{"formula": "K₃Zn₇InSn₆Sb₁₀", "sg": "No. 161", "xc": "DFT-HSE06", "net magnetic moment [μB/atom]": 0.00}